First-principles data

compound  space group  method  remark  energy of mixing from Ga2Te5 and Ga2S5 in the C2/m structure [meV/atom]
Ga2Te2S3  C2/m  LDA  doubtful: the cell and its end members may not have kept one structure  -9.017
Ga2TeS4  C2/m  r2SCAN+rVV10  doubtful: it includes the strain energy of another functional's geometry  -141.0
monoclinic Ga₂Te₄S  C2/m, No. 12  r2SCAN+D3(BJ)  doubtful: the cell and its end members may not have kept one structure  120.5